Simulation summary

[r²SCAN, from the Fermi surface] CsCl-type CoSi in Pm-3m: average plasma frequency = 4.88 eV
[r²SCAN, from the Fermi surface] MoSi2 in Pnma: average plasma frequency = 1.48 eV
[r²SCAN, from the Fermi surface] HfCoGe in Pnma: average plasma frequency = 1.76 eV
[r²SCAN, from the Fermi surface] Ta2ReCoAl2 in C2/m: average plasma frequency = 3.67 eV
[r²SCAN, from the Fermi surface] HfIr3 in P63/mmc: average plasma frequency = 4.67 eV
[r²SCAN, from the Fermi surface] LaRu2Si2 in I4/mmm: average plasma frequency = 4.20 eV
[r²SCAN, from the Fermi surface] Co6AlGe in P4/mmm: average plasma frequency = 5.89 eV
[r²SCAN, from the Fermi surface] TaFeCo in Imma: average plasma frequency = 3.69 eV
[r²SCAN, from the Fermi surface] TaFeAl in Cmcm: average plasma frequency = 1.64 eV
[r²SCAN, from the Fermi surface] TiTaCo3Ga in P3m1: average plasma frequency = 1.73 eV
[r²SCAN, from the Fermi surface] HfFeAl in Cmcm: average plasma frequency = 2.01 eV
[PBEsol, from the Fermi surface] Re5RuAl7 in P4/nmm: average plasma frequency = 1.35 eV
[r²SCAN, from the Fermi surface] WMnIr2 in Pmma: average plasma frequency = 3.56 eV
[r²SCAN, from the Fermi surface] LuNi in Pm-3m: average plasma frequency = 6.64 eV
[r²SCAN, from the Fermi surface] TaCo4Al3 in I4/mmm: average plasma frequency = 3.36 eV
[r²SCAN, from the Fermi surface] W2ReRh3 in Pmma: average plasma frequency = 5.63 eV
[r²SCAN, from the Fermi surface] D022 TaAl3 in I4/mmm: average plasma frequency = 1.90 eV
[r²SCAN, from the Fermi surface] LaNi2Ir3 in Cm: average plasma frequency = 2.97 eV
[r²SCAN, from the Fermi surface] hexagonal Laves phase MoBe2: average plasma frequency = 3.79 eV
[r²SCAN, from the Fermi surface] ScNiAl in Cmcm: average plasma frequency = 3.83 eV
[r²SCAN, from the Fermi surface] BaRu2Al9 in P6/mmm: average plasma frequency = 3.64 eV
[r²SCAN, from the Fermi surface] ZrFeAl in Imma: average plasma frequency = 3.59 eV
[r²SCAN, from the Fermi surface] Ta2OsAl3 in P63/mmc: average plasma frequency = 3.49 eV
[r²SCAN, from the Fermi surface] HfNi6Si4 in P-6m2: average plasma frequency = 3.15 eV
[r²SCAN, from the Fermi surface] Ta2Co3Ga in P63/mmc: average plasma frequency = 2.86 eV
[r²SCAN, from the Fermi surface] SrRu2Si2 in I4/mmm: average plasma frequency = 2.96 eV
[r²SCAN, from the Fermi surface] L12 HfAl3 in Pm-3m: average plasma frequency = 7.38 eV
[r²SCAN, from the Fermi surface] LaPtAl in Pnma: average plasma frequency = 2.58 eV
[r²SCAN, from the Fermi surface] Fe2Co in I4/mmm: average plasma frequency = 6.76 eV
[r²SCAN, from the Fermi surface] CsCl-type NiBe: average plasma frequency = 6.59 eV
[r²SCAN, from the Fermi surface] Co3RuAl4 in Im-3m: average plasma frequency = 4.64 eV
[r²SCAN, from the Fermi surface] C11b MoGe2: average plasma frequency = 2.21 eV